Compound	Case	Theory	Remark	Result
monoclinic (P21/c) Hf0.5Zr0.5O2 with La on 12.5% of the cation sites, Ce on 6.25% of the cation sites and compensating vacancies on 3.12% of the O sites	stress-free, one quasi-random Hf13Zr13La4Ce2O62 cell	r2SCAN meta-GGA	-	mean static permittivity (at fixed strain) 21.3; lowest principal static permittivity (at fixed strain) 18.5; middle principal static permittivity (at fixed strain) 21.8; highest principal static permittivity (at fixed strain) 23.6
tetragonal (P42/nmc) HfO2 with Sr on 3.12% of the cation sites and compensating vacancies on 1.56% of the O sites	clamped to the polar phase's (111) plane at +2% biaxial strain, in its own lowest orientation, one quasi-random Hf31SrO63 cell	r²SCAN+rVV10	this method missed its lab check; the tetragonal cell is distorted, and is tetragonal only on average	mean static permittivity (at fixed strain) 29.0; static permittivity normal to the film (at fixed strain, with its fourfold axis at about 55° to the film's normal) 26.5; lowest principal static permittivity (at fixed strain) 19.7; middle principal static permittivity (at fixed strain) 27.9; highest principal static permittivity (at fixed strain) 39.5